| Crystal | Case | Theory | Remark | Result |
|---|---|---|---|---|
| two-step thermal ALD recipe for Rh on Rh(111) (Rh(EtCp)(chd) → H2O2) | doses: 10 Pa for 2 s then 100 Pa for 10 s, with 5 s purges, chd: 1,3-cyclohexadiene | a mean-field microkinetic model on optB88-vdW//rev-vdW-DF2 (worse than guessing on published processes) | this model missed its lab check; depends on steps whose barriers are unknown; the model has no sink for the precursor's carbon, so any that stays limits growth; no growth of Rh, with solid C favoured; that may be false, as this functional puts deposition too far uphill | net areal density of Rh atoms added per cycle at 100 °C 0.00 atoms/nm² |
| thermally driven atomic layer deposition of RhSi on RhSi(011) (MnP prototype, b < a < c, Si termination) with the RhF6 half-cycle followed by the SiH3N(CH3)2 half-cycle | doses: 10 Pa for 2 s then 100 Pa for 10 s, with 5 s purges | a mean-field microkinetic model on optB88-vdW//rev-vdW-DF2 (worse than guessing on published processes) | this model missed its lab check; some by-products' volatility is assumed; saturation is unsure, as dense layers rebuild the surface; self-limited growth, with solid C favoured; the amount may depend on the film's assumed reach | net areal density of Rh atoms added per cycle at 200 °C 9.2 atoms/nm²; net areal density of Si atoms added per cycle at 200 °C 12 atoms/nm²; net areal density of Rh atoms added per cycle at 300 °C 11 atoms/nm²; net areal density of Si atoms added per cycle at 300 °C 14 atoms/nm²; net areal density of Rh atoms added per cycle at 400 °C 11 atoms/nm²; net areal density of Si atoms added per cycle at 400 °C 14 atoms/nm² |